At the rSCAN level, Ti3Ta3C4Si2 [No. 156] (remark: doubtful: it includes the strain energy of another functional's geometry) shows a ΔH_f of -0.84 eV per atom. At the optPBE-vdW level, RbCdP [P4/nmm] shows a ΔH_f of -0.39 eV per atom. According to PBEsol, PbTiSe3 [No. 2] has a ΔH_f of -0.80 eV per atom. At the vdW-DF level, NbMoSe2Te2 [No. 156] (remark: doubtful) shows a ΔH_f of -0.48 eV per atom. According to PET-OMAD-S+D3(BJ) (machine-learned potential), Bi3SbSe6 [No. 160] has a ΔH_f of -0.35 eV per atom. According to PBEsol, BaMgPH [No. 156] has a ΔH_f of -0.84 eV per atom. At the WC level, ordered Hf1.5Zr0.5OS [No. 156] (remark: doubtful: it includes the strain energy of another functional's geometry) shows a ΔH_f of -1.88 eV per atom. At the r2SCAN level, YInSe2S [No. 9] shows a ΔH_f of -1.44 eV per atom. At the HSE06+D3(BJ) level, scandium oxyiodide [No. 12] shows a ΔH_f of -2.97 eV per atom. According to LDA, MoCuAl2 [No. 123] has a ΔH_f of -0.24 eV per atom. According to MS-PBEl, MnNiGa [No. 194] (remark: doubtful: it includes the strain energy of another functional's geometry) has a ΔH_f of -0.34 eV per atom. At the r2SCAN level, SrCuSF [No. 129] shows a ΔH_f of -2.32 eV per atom. At the SevenNet-l3i5 (machine-learned potential) level, BaZrP2O8 [P-3m1] shows a ΔH_f of -2.83 eV per atom. At the PET-MAD-S 1.6 (machine-learned potential) level, Li5BrI4 [I4/mmm] shows a ΔH_f of -1.56 eV per atom. At the LDA level, NiWF6 [R-3] (remark: doubtful: it includes the strain energy of another functional's geometry) shows a ΔH_f of -2.33 eV per atom. At the PET-OMat-S (machine-learned potential) level, LaLuH4 [P4/nmm] (2 + 2 superlattice) shows a ΔH_f of -0.65 eV per atom. According to r2SCAN+rVV10, ZrRhNiIn [No. 216] has a ΔH_f of -0.60 eV per atom. At the rMS-RPBEl level, Ta2WB6 [No. 166] shows a ΔH_f of -0.43 eV per atom. According to rVV10, Hf4ZnGaN2 [No. 187] has a ΔH_f of -1.05 eV per atom. According to LDA, MgZr3 [No. 187] has a ΔH_f of 0.04 eV per atom. At the r2SCAN level, ordered Ta0.25Nb0.75AsO [No. 8] shows a ΔH_f of -1.25 eV per atom. According to r2SCAN, AgPSe [No. 62] has a ΔH_f of -0.08 eV per atom. At the r2SCAN level, BeZnPb2SbPAs2 [No. 1] shows a ΔH_f of -0.06 eV per atom. According to PBEsol, ordered BeCd0.5Zn0.5Te2 [No. 156] has a ΔH_f of -0.30 eV per atom. According to HSE06, Ti2PdCu [No. 123] has a ΔH_f of -0.25 eV per atom. At the PBEsol level, Al4AsSbBi2 [P2/m] shows a ΔH_f of 0.04 eV per atom. At the r2SCAN level, Fe3CoB2 [No. 42] shows a ΔH_f of -0.24 eV per atom. According to HSE06, SrPb2SnO [No. 123] has a ΔH_f of -0.74 eV per atom. At the HSE06 level, thallium metaniobate [No. 99] shows a ΔH_f of -2.20 eV per atom. At the LAK level, ordered Sc0.25Ga0.25Al0.5N [No. 25] (remark: doubtful: it includes the strain energy of another functional's geometry) shows a ΔH_f of -1.34 eV per atom. According to mBEEF, VIrNi [No. 194] has a ΔH_f of -0.39 eV per atom. At the rev-vdW-DF2 level, Si3P4 [P31c] (remark: doubtful: it includes the strain energy of another functional's geometry) shows a ΔH_f of 0.00 eV per atom.